DFT results

## SrP2Se6 (P21)
r²SCAN results
density: 3.85 g/cm³
energy above competing phases: 56 meV/atom
cohesive energy: 3.24 eV/atom

## Th3IrO4H5 (P4/mbm)
r2SCAN+rVV10 results
density: 10.83 g/cm³
energy above competing phases: 16 meV/atom
cohesive energy: 6.03 eV/atom

## Pd3Ru2Sb5 (I4/mmm)
r2SCAN+rVV10 results
density: 9.73 g/cm³
energy above competing phases: 227 meV/atom
cohesive energy: 4.21 eV/atom
states at Fermi level: 0.55 per eV per atom

## CoMg2O4 (Fd-3m)
r2SCAN+U results
density: 3.96 g/cm³
energy above competing phases: 138 meV/atom

## Zr9CoPd9Pb8Bi (Imm2)
GGA-PBEsol results
density: 10.38 g/cm³
energy above competing phases: 69 meV/atom
states at Fermi level: 0.31 per eV per atom

## AlScCa3Sb4 (P41)
r²SCAN results
density: 4.27 g/cm³
energy above competing phases: 68 meV/atom
cohesive energy: 3.65 eV/atom

## NiSO4 (Cmcm)
r2SCAN+U results
density: 4.00 g/cm³
energy above competing phases: -102 meV/atom
measured: density 4.01 g/cm³ (orthorhombic (I), X-ray density, X-ray diffraction)

## CsCeBN4C (P-1)
r²SCAN results
density: 3.96 g/cm³
energy above competing phases: 169 meV/atom
cohesive energy: 5.60 eV/atom

## VSrO3 (P-3m1)
r²SCAN results
density: 5.31 g/cm³
energy above competing phases: 28 meV/atom
cohesive energy: 6.01 eV/atom
states at Fermi level: 0.25 per eV per atom

## CoZnB (Pnma)
r²SCAN results
density: 7.78 g/cm³
energy above competing phases: 224 meV/atom
cohesive energy: 4.10 eV/atom
states at Fermi level: 0.19 per eV per atom

## Pd2BaSi2 (C2/c), no spin
r²SCAN results
density: 6.24 g/cm³
cohesive energy: 4.69 eV/atom
states at Fermi level: 0.34 per eV per atom

## Cu3SrSbO5 (P21)
r²SCAN results
density: 5.75 g/cm³
energy above competing phases: 80 meV/atom
cohesive energy: 4.46 eV/atom

## ScPdZnF7 (C2221)
r²SCAN results
density: 4.45 g/cm³
energy above competing phases: 33 meV/atom
cohesive energy: 4.45 eV/atom

## Ag3Sb (I4/mmm)
r2SCAN+rVV10 results
density: 9.68 g/cm³
cohesive energy: 3.02 eV/atom
states at Fermi level: 0.33 per eV per atom
measured: Ag3Sb (dyscrasite): density 9.74 g/cm³

## TaSiO4 (Pnma)
r²SCAN results
density: 6.58 g/cm³
energy above competing phases: 114 meV/atom
cohesive energy: 6.86 eV/atom

## ScGeO5B (Cc)
r²SCAN results
density: 4.32 g/cm³
energy above competing phases: 126 meV/atom
cohesive energy: 6.14 eV/atom

## wurtzite AlAs (P63mc)
r2SCAN+rVV10 results
density: 3.72 g/cm³
cohesive energy: 4.00 eV/atom
measured: AlAs (F-43m): cohesive energy 3.78 eV per atom; AlAs (zincblende, F-43m): density 3.76 g/cm³ (calculated from lattice parameter)

## MnMo2W2 (C2/m)
r²SCAN results
density: 13.26 g/cm³
energy above competing phases: 85 meV/atom
cohesive energy: 6.01 eV/atom
states at Fermi level: 0.55 per eV per atom

## Fe2P-type Mn2P
r²SCAN results
density: 6.27 g/cm³
energy above competing phases: 13 meV/atom
cohesive energy: 3.82 eV/atom
states at Fermi level: 0.48 per eV per atom
measured: density 6.32 g/cm³ (Fe2P type)

## ZnMnGe (P4/nmm)
r²SCAN results
density: 6.87 g/cm³
cohesive energy: 2.93 eV/atom
states at Fermi level: 0.481 per eV per atom

## ZnCoMn2 (Fm-3m)
r²SCAN results
density: 7.51 g/cm³
energy above competing phases: 41 meV/atom
cohesive energy: 3.31 eV/atom
states at Fermi level: 0.43 per eV per atom

## poitevinite (CuSO4·H2O)
r2SCAN+U results
density: 3.35 g/cm³
energy above competing phases: -13 meV/atom

## LaBaLiTeO6 (R3)
r2SCAN+rVV10 results
density: 6.54 g/cm³
energy above competing phases: 0 meV/atom
cohesive energy: 5.35 eV/atom

## BiV (Cmcm)
r2SCAN+rVV10 results
density: 9.46 g/cm³
cohesive energy: 3.72 eV/atom
states at Fermi level: 0.091 per eV per atom